{"formula": "Ag2CuNb", "sg": "No. 123", "xc": "LDA", "remark": "doubtful: it includes the strain energy of another functional's geometry", "ΔE_f [eV per atom]": 0.56}
{"formula": "AuClI2Rb4", "sg": "No. 10", "xc": "AM05", "remark": "doubtful: it includes the strain energy of another functional's geometry", "ΔE_f [eV per atom]": -1.26}
{"formula": "Ti2NbNi", "sg": "P4/mmm", "xc": "GGA-PBEsol", "ΔE_f [eV per atom]": -0.19}
{"formula": "InLaS3", "sg": "No. 62", "xc": "LDA", "ΔE_f [eV per atom]": -1.51}
{"formula": "Mo3Ni", "sg": "No. 65", "xc": "MACE-MPA-0 (machine-learned potential)", "ΔE_f [eV per atom]": 0.04}
{"formula": "ordered Sb2S0.5Se2.5", "sg": "No. 12", "xc": "GGA-PBEsol", "ΔE_f [eV per atom]": -0.20}
{"formula": "Ga6InP7", "sg": "No. 160", "xc": "r²SCAN", "ΔE_f [eV per atom]": -0.49}
{"formula": "AgF2Li", "sg": "No. 166", "xc": "rSCAN", "remark": "doubtful: it includes the strain energy of another functional's geometry", "ΔE_f [eV per atom]": -2.12}
{"formula": "Cu6SbY", "sg": "No. 123", "xc": "MACE-MPA-0 (machine-learned potential)", "ΔE_f [eV per atom]": 0.07}
{"formula": "Sc2IrCo", "sg": "Fm-3m", "xc": "r²SCAN", "ΔE_f [eV per atom]": -0.78}
{"formula": "Mo2S5Se3Ti2", "sg": "No. 156", "xc": "optB88-vdW", "remark": "doubtful: it includes the strain energy of another functional's geometry", "ΔE_f [eV per atom]": -1.06}
{"formula": "Ag3AuSn2", "sg": "No. 164", "xc": "r²SCAN", "ΔE_f [eV per atom]": 0.12}
{"formula": "Li3Ta2BiO9", "sg": "P-3m1", "xc": "HSE06", "ΔE_f [eV per atom]": -2.07}
{"formula": "SiTi3", "sg": "No. 63", "xc": "mBEEF", "ΔE_f [eV per atom]": -0.42}
{"formula": "BGaLi2Se4", "sg": "No. 82", "xc": "r²SCAN", "ΔE_f [eV per atom]": -0.85}
{"formula": "Ba5OSe4", "sg": "No. 71", "xc": "r²SCAN", "ΔE_f [eV per atom]": -2.36}
{"formula": "BaAgZnAl2", "sg": "Imm2", "xc": "PET-MAD-S 1.6 (machine-learned potential)", "ΔE_f [eV per atom]": -0.23}
{"formula": "YScPd2Ga2", "sg": "P-3m1", "xc": "GGA-PBEsol", "ΔE_f [eV per atom]": -0.90}
{"formula": "Ga2LaPd2Sc", "sg": "No. 164", "xc": "GGA-PBEsol", "ΔE_f [eV per atom]": -0.86}
{"formula": "AsGa2In3N4", "sg": "No. 160", "xc": "r²SCAN+SOC", "ΔE_f [eV per atom]": -0.15}
{"formula": "Ag2RhSc", "sg": "No. 139", "xc": "HSE06", "remark": "doubtful: it includes the strain energy of another functional's geometry", "ΔE_f [eV per atom]": -0.47}
{"formula": "Hf2TaAlC4", "sg": "Pmmm", "xc": "HSE06", "ΔE_f [eV per atom]": -0.58}
{"formula": "CCdY3", "sg": "No. 221", "xc": "r²SCAN-L", "ΔE_f [eV per atom]": -0.42}
{"formula": "CdS2Se3Sn4", "sg": "No. 160", "xc": "PET-OMAD-S (machine-learned potential)", "ΔE_f [eV per atom]": -0.29}
{"formula": "N4Ru3W", "sg": "No. 25", "xc": "r²SCAN", "ΔE_f [eV per atom]": 0.28}
{"formula": "Mg3Se4Sn", "sg": "No. 65", "xc": "TM", "ΔE_f [eV per atom]": -1.04}
{"formula": "Au2CaGa2Sr", "sg": "No. 164", "xc": "r²SCAN+SOC", "ΔE_f [eV per atom]": -0.75}
{"formula": "CaGaSrZn", "sg": "No. 38", "xc": "LDA", "ΔE_f [eV per atom]": -0.33}
{"formula": "AlGa2InSe3Te", "sg": "No. 8", "xc": "LDA", "ΔE_f [eV per atom]": -0.48}
{"formula": "GeO2", "sg": "No. 87", "xc": "SevenNet-0+D3(BJ) (machine-learned potential)", "ΔE_f [eV per atom]": -1.69, "experimental value": "GeO2 (phase not stated): formation enthalpy -580 kJ/mol (298 K)"}
{"formula": "Ga2Mg2O5", "sg": "No. 160", "xc": "LDA", "ΔE_f [eV per atom]": -2.55}
{"formula": "ordered In0.25Ga0.75Sb", "sg": "No. 121", "xc": "LDA", "ΔE_f [eV per atom]": -0.12}